DFT results

OH-terminated amorphous SiO2 (4.1 OH nm⁻²), reaction [C4H10O3P]* + Mo(cht)(CO)3 → [C4H10O3P]Mo(cht)(CO)2* + CO (Mo(cht)(CO)3 = tricarbonyl(cycloheptatriene)molybdenum) at a full inhibitor layer of butylphosphonic acid (bound by BuPO3H2 + OH* → PC4H10O3* + H2O; 3.4 per nm²), supercell area of 1.45 nm² | HSE06-D3(BJ)//r2SCAN+rVV10 (remark: not checked against measurements; a spectator ligand has slipped on or left its metal; an unconfirmed saddle; one patch of a glass that a learned potential made; the slab has a lower form) | transition-state energy (relative to the separated reactants): 1.06 eV | activation barrier (from the adsorbed state): 1.84 eV